Simulation summary

(010)-oriented orthorhombic ordered Hf<sub>0.5</sub>Ti<sub>0.5</sub>Si surface in Pmc2<sub>1</sub>, 10.3 Å slab | PBE | DOS within ~0.2 eV of E<sub>F</sub> 0.709 states/eV per atom
rhombohedral ZnZrO<sub>3</sub> in R3c | revPBE | electron band mass 0.53 m0
hexagonal CoCu in P-6m2 | PBEsol | mean atomic volume 10.9 Å³/atom
orthorhombic In<sub>2</sub>AlN<sub>3</sub> in Imm2, point defect H<sub>i</sub><sup>0</sup>, relative to the pure elements, supercell of 30 atoms | LDA (remark: doubtful: it includes the strain energy of another functional's geometry) | E<sub>f</sub> 0.98 eV
HfVO4 in Cmmm, In substituting for Hf, 1 in 4 | PBEsol | DOS within ~0.4 eV of E<sub>F</sub> 0.326 states/eV per atom | degree of spin polarisation around E<sub>F</sub> 95.22 % | total magnetization of the cell 3 μ_B | largest atomic spin magnetic moment 0.716 μ_B
(100)-oriented orthorhombic PbCdTe<sub>2</sub> surface in Pmn2<sub>1</sub>, 4.6 Å slab | LDA | calculated direct band gap 1.086 eV
trigonal VMoN<sub>2</sub> in P-3m1, point defect N<sub>i</sub><sup>0</sup>, relative to the pure elements, supercell of 36 atoms | r2SCAN | E<sub>f</sub> 3.00 eV
monoclinic Pt<sub>2</sub>Pd<sub>2</sub>GeSi<sub>3</sub> in Pm | PET-OMAD-S (machine-learned potential) | formation energy -0.64 eV/atom
Al5GaNP2As3 in Cm | r2SCAN | calculated band-gap energy 0.43 eV
Be9MgGa2 in P-62m | PBEsol | calculated band-gap energy 0.00 eV
orthorhombic ordered Hf<sub>0.25</sub>Zr<sub>0.75</sub>O<sub>2</sub> in Amm2, point defect Ti<sub>Zr</sub> (site 2 of 2), 1 out of 6 | r2SCAN | a 3.607 angstrom | lattice parameter b 7.197 angstrom | unit-cell parameter c 10.16 angstrom | doped-site bond distance d<sub>avg</sub>, averaged over the 4 nearest neighbours 1.879 angstrom | per-atom volume change ΔV/V<sub>0</sub> -1.999 %
trigonal Ga<sub>2</sub>AlAs<sub>3</sub> in P3m1 | PBEsol | a 4.024 angstrom | unit-cell parameter c 9.846 angstrom | theoretical density 4.706 g cm⁻³ | mean nearest-neighbour (NN) spacing 2.461 angstrom | minimum nearest-neighbour distance 2.459 angstrom